First-principles data

crystal	symmetry	system	functional	remark	formation energy [eV]
MnPd14Ga	P4/mmm	neutral H interstitial, 32-atom cell, from the pure elements	MACE-MPA-0 (machine-learned potential)	-	-0.29
In3AlN3As	Pm	neutral In-on-Al antisite, 32-atom cell, from the pure elements	HSE	doubtful: it includes the strain energy of another functional's geometry	2.30
LaSc2O4	Fd-3m, #227	V_Sc^×, 56-atom supercell, referenced to the pure elements	HSE	doubtful: it includes the strain energy of another functional's geometry	-0.47
CdHg3Zn2Te6	Pm, #6	V_Zn^× (site 1 of 2), 24-atom supercell, referenced to the pure elements	vdW-DF-cx	doubtful: it includes the strain energy of another functional's geometry	1.72
MgCdZnSe3	P3m1, #156	Cd_Zn^× (site 2 of 2), 48-atom supercell, referenced to the pure elements	r2SCAN+SOC	doubtful: it includes the strain energy of another functional's geometry	0.06
MnAu2Al	P63/mmc, #194	V_Au^×, 32-atom supercell, referenced to the pure elements	GGA-PBEsol	doubtful	0.98
Rh14CuAl	P4/mmm, #123	V_Rh^× (site 2 of 5), 32-atom supercell, referenced to the pure elements	GGA-PBEsol	-	2.37
Cr3GaC2	P63/mmc, #194	V_Cr^× (6-fold site), 48-atom supercell, referenced to the pure elements	r²SCAN	-	2.68
Na8Cu5O10	Cm, #8	V_Na^× (site 4 of 5), 46-atom supercell, referenced to the pure elements	HSE	doubtful: it includes the strain energy of another functional's geometry	2.21
Cs2BiF6	P-3m1	neutral F interstitial, 27-atom cell, from the pure elements	r2SCAN+D3(BJ)-ATM+SOC	doubtful: it includes the strain energy of another functional's geometry	-1.77
In3Al3PSb5	P3m1, #156	Sb_In^× (next to 4 Sb), 36-atom supercell, referenced to the pure elements	SOGGA	-	1.26
GeSiCSn	Pm	neutral Ge vacancy (next to 1 Si and 3 Sn), 32-atom cell, from the pure elements	PET-OMAD-S (machine-learned potential)	-	-0.01
BaAlSnH	P3m1, #156	V_H^×, 36-atom supercell, referenced to the pure elements	DFT-LDA	doubtful: it includes the strain energy of another functional's geometry	0.92
dicopper telluride	C2/m, #12	Te_Cu^× (11-fold site), Cu-rich limit, 24-atom supercell	PET-OMAD-S (machine-learned potential)	doubtful: it includes the strain energy of another functional's geometry	1.78
Ba3Zr2TaO9	P-3m1, #164	Zr_Ba^× (site 2 of 2), 30-atom supercell, referenced to the pure elements	r²SCAN	-	4.01
LaPtNiAl	R3m, #160	Ni_Pt^×, 32-atom supercell, referenced to the pure elements	r²SCAN	-	1.53